Compound, Symmetry, Method, Remark, Formation energy [eV per atom]
orthorhombic Mo3W5, Pmm2, PET-OMAD-S (machine-learned potential), -, 0.10
monoclinic LuNbS4, P2/c, DFT (PBEsol), -, -1.32
orthorhombic Pb3Si, Pmma, SevenNet-l3i5 (machine-learned potential), doubtful: it relaxed to a cell whose proportions differ from the given one's by over 8%, 0.38
rhombohedral LaInS2, R-3m, DFT (PBEsol), -, -1.22
trigonal ZrN2O6F2, P-3m1, DFT (PBEsol), doubtful: it includes the strain energy of another functional's geometry, -1.06
monoclinic YAgSe2, P2/m, PET-OMat-S+D3(BJ) (machine-learned potential), -, -1.20
NaRbAu2, P4/mmm, PET-OMAD-S (machine-learned potential), -, -0.09
LuLaC2, R-3m, r2SCAN+rVV10, -, 0.03
trigonal SrMgAu2Si2, P-3m1, DFT (PBEsol), -, -0.54
Zr4N3, Cmmm, r2SCAN+D3(BJ), -, -1.77
hexagonal Li2Ba2PAs, P-6m2, DFT-LDA, -, -0.99
trigonal Ba3Sc2ZrS9, P-3m1, HSE06 hybrid DFT, -, -1.89